hydroxylated anatase TiO₂(001) slab with 4.7 terminally bound OH per nm² of surface, O atom (bonded to Mo, and to Ti of the surface) of intact adsorbed MoO2Cl2, 0.78 nm⁻² coverage by r2SCAN ΔSCF on r2SCAN+rVV10 geometries (remark: its lab check passed, but had no case like this; the real surface's full reconstruction is left out) -> core-level O 1s binding energy (from the vacuum level of the adsorbate-free surface, calibrated to one measured line) 536.85 eV, core-level O 1s binding-energy shift (relative to the substrate's own line) 1.20 eV, initial-state part of the O 1s shift (relative to the substrate's own line) 0.95 eV, final-state (screening) part of the O 1s shift (relative to the substrate's own line) 0.25 eV
monoclinic HfO₂ [P2₁/c], carbon on the oxygen site adjacent to tantalum on the hafnium site, charge +2, spin 1/2, on the O site with 3 Hf at a mean 2.08 Å, about C1 symmetry, nucleus: Hf with 7 O at 2.03 to 2.24 Å, 3.11 Å from the atom with the most spin by hybrid DFT (HSE06) (remark: hardly checked against measurements for such a metal; the isotropic part lacks core polarization) -> isotropic ¹⁷⁷Hf hyperfine coupling a 27.5 MHz, axial ¹⁷⁷Hf hyperfine coupling b (A∥ = a + 2b) 1.93 MHz
β-Ga₂O₃, interstitial hydrogen adjacent to the oxygen self-interstitial, total magnetization (μB): 1 for q = 0, 0 for q = -1, metastable minimum for q = -1 by HISS (remark: one charge is never the lowest (negative U)) -> mass-weighted displacement ΔQ between the charge states (0/-1) 4.05 amu^½ Å, largest displacement of an atom between the charge states (0/-1) 0.37 Å
HCOO on Ir(211) precovered with C5HF6O2 (hfac) at 1.6 per nm², 1.82 nm² cell, hfac: hexafluoroacetylacetonate by rev-vdW-DF2 (remark: this method missed its lab check on clean surfaces) -> formation energy (against H2O(g), CH4(g) and H2(g)) 0.39 eV
polar Pca2₁ HfO₂ containing Sc on 6.25% of cation sites together with compensating O-site vacancies on 1.56% of O sites, +3% biaxially strained (001) film, disorder represented by a single Hf₃₀Sc₂O₆₃ SQS, concerted polarization flip via Pbcm as the oxygens pass between cations from one side of their plane to the other by DFT (LDA) (remark: not checked against measurements) -> switching barrier 154.5 meV per formula unit, energy of the reversed state relative to the start, with the dopants left in place 2.2 meV per formula unit, spontaneous polarization (half the charge switched along c) 69.4 μC/cm²
OH on GaAs(100)(2×2) terminated by As dimers carrying one H per dimer, associative (non-dissociative) adsorption at 0.78 nm⁻² by r2SCAN+rVV10 (remark: not checked against measurements; at best metastable, as a reacted form is lower in r2SCAN+rVV10; a bond of the surface opens) -> adsorption energy (negative if bound) -2.32 eV
amorphous SiO₂ surface model (OH coverage = 4.1 nm⁻²), band of the Si-O stretch of OH bonded to Si (mixed with the motion of the slab's own bonds; the lower in wavenumber of 2 such; one mode per cell) at the reacting site before the step O-H* + O-HfI3* → (O)2HfI2* + HI (earlier: HfI4 binds at O-H and loses I as HI), cell covering 1.5 square nanometres by rev-vdW-DF2 (remark: not checked against measurements; one small patch, and a learned potential made the glass) -> infrared intensity (per cell, field normal to the surface) 17 km/mol
H-terminated Si₀.₅Ge₀.₅(100)-(2×1) with one H per dimer atom, etch step (*GeH)(*Si)2Si(OH) + H2O(g) → (*Si)2Si(OH)2 + *GeH2 (H2O breaking the Si-Ge dimer bond), attack on the 2.47 Å bond of Si, initial distances to O, Si, Si and Ge of 1.66, 2.35, 2.36 and 2.47 Å respectively, 1.22 nm² slab cell by RPBE//r2SCAN+rVV10 (remark: not checked against measurements; one random arrangement of the alloy) -> adsorption energy before reaction (negative if bound) -0.14 eV